Simulation summary

formula  space group  system  method  remark  result  lab value
Cd3MgTe4  Cm, monoclinic  Ga(Cd) defect (site 2 of 3), 1/12 substitution  PBEsol  doubtful: the moment doesn't fit the electron count, so bands are partly filled on this k-mesh  calculated widest gap near the Fermi level 0.554 eV; calculated gap between filled and empty levels 0.000 eV  -
GST124 (GeSb2Te4)  R3m, rhombohedral  -  HSE06  -  calculated widest gap near the Fermi level 0.415 eV; calculated gap between filled and empty levels 0.415 eV  -
FeK2C4O4  Fddd, orthorhombic  Rh(Fe) defect, 1/4 substitution  HISS  -  calculated widest gap near the Fermi level 2.820 eV; calculated gap between filled and empty levels 0.304 eV; net spin moment of the cell 1 μB; largest spin moment on one atom 0.073 μB  -
monoclinic zinc tungstate  -  Br(O) defect (3-fold site), 1/16 substitution  HISS  -  calculated widest gap near the Fermi level 2.328 eV; calculated gap between filled and empty levels 2.288 eV; net spin moment of the cell 1 μB; largest spin moment on one atom 0.464 μB  -
zinc molybdate (ZnMoO4)  P2/c, monoclinic  P(O) defect (3-fold site), 1/32 substitution  HSE06  doubtful  calculated widest gap near the Fermi level 1.632 eV  undoped ZnMoO4 (wolframite, P2/c): band gap 3.22 eV
IGZO (InGaZnO4)  R3m, rhombohedral  Rh(Ga) defect, 1/4 substitution  r2SCAN  -  calculated widest gap near the Fermi level 0.733 eV; calculated gap between filled and empty levels 0.733 eV  undoped InGaZnO4 (phase not stated): band gap 3.4 eV
Ge3Si2  I-4m2  neutral Ge vacancy (site 3 of 4), 30-atom cell  HSE06  -  calculated widest gap near the Fermi level 0.221 eV; calculated gap between filled and empty levels 0.000 eV  Si0.4Ge0.6 (alloy, amorphous): optical gap 1.53 eV (film, hydrogenated (about 10 at.% H), E04 gap (absorption 10^4 cm-1), photothermal deflection spectroscopy)
Al3DyB4O12  R32, rhombohedral  neutral V(O) defect (site 1 of 3), 40 atoms/cell  r²SCAN+SOC  -  calculated widest gap near the Fermi level 1.453 eV; calculated gap between filled and empty levels 0.242 eV  -
Cd2HgZn3S6  P3m1  Cl substituting for S (next to 1 Hg and 3 Zn), 1 in 18  PBEsol  -  calculated widest gap near the Fermi level 0.658 eV; calculated gap between filled and empty levels 0.000 eV  -
Ba3InSe4Cl  I4/mcm  Hg substituting for In, 1 in 4  HSE06  -  calculated widest gap near the Fermi level 3.190 eV; calculated gap between filled and empty levels 0.000 eV  -
Hg5Cd2Te7  I-4m2, tetragonal  -  HSE06  -  calculated widest gap near the Fermi level 0.268 eV; calculated gap between filled and empty levels 0.268 eV  -
hafnium titanate (HfTiO4)  Pnc2, orthorhombic  neutral V(Ti) defect, 24 atoms/cell  AM05  doubtful  calculated widest gap near the Fermi level 2.366 eV  HfTiO4 (orthorhombic, Pbcn): optical gap 3.42 eV (film, annealed, indirect allowed transition, XPS Hf:Ti 0.38:0.62, optical absorption)
Al4P2AsSb  I-4, tetragonal  C(P) defect (site 1 of 2), 1/8 substitution  HSE06  -  calculated widest gap near the Fermi level 1.638 eV; calculated gap between filled and empty levels 0.000 eV  -
CrRbC2O6  R-3, rhombohedral  Si(C) defect, 1/8 substitution  HSE06  -  calculated widest gap near the Fermi level 4.509 eV; calculated gap between filled and empty levels 4.509 eV; net spin moment of the cell 12 μB; largest spin moment on one atom 2.647 μB  -
CsCOF3  P21/c  -  HSE06  -  calculated widest gap near the Fermi level 7.717 eV; calculated gap between filled and empty levels 7.717 eV  -
Al2In3N5  I-4m2, tetragonal  neutral V(N) defect (site 2 of 3), 50 atoms/cell  PBEsol  -  calculated widest gap near the Fermi level 1.355 eV; calculated gap between filled and empty levels 0.000 eV  Al0.40In0.60N (alloy, P63mc): optical gap 2.3 eV (film, 298 K, apparent gap, high residual carrier concentration, optical transmittance)
AlGa2B2P5  Cm, monoclinic  S(P) defect (site 5 of 5), 10% S-doped  HSE06  -  calculated widest gap near the Fermi level 1.233 eV; calculated gap between filled and empty levels 0.000 eV  -
CdCaBaSb2  Cmc21, orthorhombic  neutral Cd(i) defect, 30 atoms/cell  r²SCAN+D3(BJ)-ATM  -  calculated widest gap near the Fermi level 0.250 eV; calculated gap between filled and empty levels 0.250 eV  -
Ac2SH4  R-3m, rhombohedral  -  DD-r²SCANH  -  calculated widest gap near the Fermi level 4.045 eV; calculated gap between filled and empty levels 4.045 eV  -
Ba2KO6I  R-3, rhombohedral  -  HSE06  -  calculated widest gap near the Fermi level 4.764 eV; calculated gap between filled and empty levels 4.764 eV  -
MoCaBa2O6  C2/m, monoclinic  -  HSE06  -  calculated widest gap near the Fermi level 3.580 eV; calculated gap between filled and empty levels 3.580 eV  -
barium carbide (BaC2)  C2/c, monoclinic  Sr(Ba) defect, 1/8 substitution  vdW-DF-cx  -  calculated widest gap near the Fermi level 2.239 eV; calculated gap between filled and empty levels 2.239 eV  -
Sn2Ge2Se3Te  Pm, monoclinic  -  LDA  -  calculated widest gap near the Fermi level 0.622 eV; calculated gap between filled and empty levels 0.622 eV  -
Rb3FrTe2  P-4m2, tetragonal  P(Te) defect, 1/8 substitution  HSE06  -  calculated widest gap near the Fermi level 1.355 eV; calculated gap between filled and empty levels 1.355 eV; net spin moment of the cell 1 μB  -